The reaction Si-C + HCl → Si-Cl + H-C of one molecule with one Si-C bond in SiOCN glass (H atomic fraction 11%, model stoichiometry Si40O40N18C10H14) (attack at the Si of one SiO3C1 unit, 1.98 Å bond picked for low saddle-point energy, leaving C attached to 2 H and 2 Si at 101°, 102° and 140° to this bond) was studied in transition-state theory on r²SCAN+rVV10 (remark: not checked against measurements; the glass is a bond-switching model; may be several orders of magnitude too high; includes a lasting rearrangement of the glass; a higher saddle may lie on the way; no tunnelling or back reaction), where its reaction rate per bond at 25 °C in equilibrium with a gas reservoir at 1 bar (log10 of the value in s⁻¹) equals -8.0.
The reaction Si-N + HCl → Si-Cl + H-N of one molecule with one Si-N bond in non-crystalline Hf2Si2O5N2 (one typical 1.72 Å Si–N bond, bonded neighbours: 2 O and 2 N for the target Si, 3 Si for the outgoing N, whose back-bonds lie at 109° and 128° to the bond) was studied in transition-state theory on r²SCAN+rVV10 (remark: not checked against measurements; a learned potential made the glass; other bonds change too; may be several orders of magnitude too high; the search is unsure in glasses with a metal; the attacked bond doesn't fully break; no tunnelling or back reaction), where its reaction rate per bond at 25 °C in equilibrium with a gas reservoir at 1 bar (log10 of the value in s⁻¹) equals -29.8.
Within transition-state theory on r²SCAN+rVV10, the reaction Al-O + H2 → Al-H + H-O of one molecule with one Al-O bond in non-crystalline LaAlO3 (one representative site: d(Al–O) = 1.78 Å, attacked Al neighbors 4 O, leaving O neighbors 2 Al + 1 La, ∠Al–O–X = 114°, 122° from this bond) (remark: not checked against measurements; a learned potential made the glass; other bonds change too; the search is unsure in glasses with a metal; no tunnelling or back reaction) is found to have a reaction rate per bond at 400 °C in equilibrium with a gas reservoir at 1 bar (log10 of the value in s⁻¹) of -10.1 and a reaction rate per bond at 900 °C in equilibrium with a gas reservoir at 1 bar (log10 of the value in s⁻¹) of -2.9.
Within transition-state theory on r²SCAN+rVV10, the reaction Si-H + CH3OH → Si-OCH3 + H2 of one molecule with one Si-H bond in hydrogenated amorphous Si network (H12Si108) in which 10% of the atoms are H (one typical site, bond length 1.5 Å, first shell of attacked Si: H 1.50 Å, Si 2.33 Å, Si 2.35 Å, Si 2.48 Å, first shell of leaving H: 1 Si) (remark: not checked against measurements; a learned potential made the glass; other bonds change too; some cells of the glass have a lower form; may be several orders of magnitude too high; the highest of 2 saddles; no tunnelling or back reaction) is found to have a reaction rate per bond at 25 °C in equilibrium with a gas reservoir at 1 bar (log10 of the value in s⁻¹) of -33.2.
Within transition-state theory on r²SCAN+rVV10, the reaction Zn-O + H2O → Zn-OH + H-O of one molecule with one Zn-O bond in non-crystalline ZnSnO3 (one typical site, d(Zn–O) = 2.06 Å, ∠Zn–O–X = 86°, 109° and 118° to this bond, attacked Zn coordination 4 O, leaving O coordination 3 Zn + 1 Sn) (remark: not checked against measurements; a learned potential made the glass; other bonds change too; may be several orders of magnitude too high; the search is unsure in glasses with a metal; no tunnelling or back reaction) is found to have a reaction rate per bond at 25 °C in equilibrium with a gas reservoir at 1 bar (log10 of the value in s⁻¹) of -12.0.
The reaction Si-N + CH3OH → Si-OCH3 + H-N of one molecule with one Si-N bond in non-crystalline Si2N2O (attack on Si bonded to 1 O and 3 N, at one 1.73 Å bond chosen for a low-energy TS, the leaving N linking 3 Si with angles of 93° and 156° to that bond) was studied in transition-state theory on r²SCAN+rVV10 (remark: not checked against measurements; a learned potential made the glass; other bonds change too; may be several orders of magnitude too high; the attacked bond doesn't fully break; a higher saddle may lie on the way; no tunnelling or back reaction), where its reaction rate per bond at 25 °C in equilibrium with a gas reservoir at 1 bar (log10 of the value in s⁻¹) equals -12.5.
Within transition-state theory on r²SCAN+rVV10, the reaction Sn-O + NH3 → Sn-NH2 + H-O of one molecule with one Sn-O bond in amorphous SnO2 (at one 2.05 Å bond picked for a low transition state, with the attacked Sn bonded to 5 O, and the leaving O to 3 Sn at angles of 106° and 126° to the bond) (remark: not checked against measurements; a learned potential made the glass; other bonds change too; the search is unsure in glasses with a metal; the attacked bond doesn't fully break; no tunnelling or back reaction) is found to have a reaction rate per bond at 400 °C in equilibrium with a gas reservoir at 1 bar (log10 of the value in s⁻¹) of 3.2 and a reaction rate per bond at 900 °C in equilibrium with a gas reservoir at 1 bar (log10 of the value in s⁻¹) of 3.8.